crystal & symmetry & system & theory & work function Φ [eV] \\
\hline
orthorhombic Ti₃PtN(130) surface & Cmcm, orthorhombic & - & DFT (r2SCAN) & 4.10 \\
trigonal GeSiTe₃(0001) surface & P3̄1m, trigonal & - & DFT (r2SCAN) & 5.12 \\
tetragonal Pd₅SnSe₂(001) surface & I4/mmm, tetragonal & - & r2SCAN+rVV10 & 5.05 \\
rhombohedral Sc₈HfN₆(0001) surface & R3̄, rhombohedral & - & DFT (r2SCAN) & 4.50 \\
CaBi2 & Cmcm & (150) surface & r2SCAN+rVV10 & 3.70 \\
tetragonal Mn₃Ni₇Ge₂(116) surface & I4/mmm, tetragonal & - & DFT (r2SCAN) & 4.64 \\
tetragonal Mn₄RuAl₅(310) surface & P4/m, tetragonal & - & DFT (r2SCAN) & 4.53 \\
LiRuIn2 & Fm-3m & (110) surface & r2SCAN+rVV10 & 4.31 \\
CsCl-type LaAg & Pm-3m & (110) surface & DFT (r2SCAN) & 2.84 \\
tetragonal ScTiO(001) surface & P4/nmm, tetragonal & - & DFT (r2SCAN) & 1.59 \\
tetragonal TaGa₂(118) surface & I4₁/amd, tetragonal & - & DFT (r2SCAN) & 4.44 \\
orthorhombic Sc₂SbS(102) surface & Pnma, orthorhombic & - & r2SCAN+rVV10 & 3.53 \\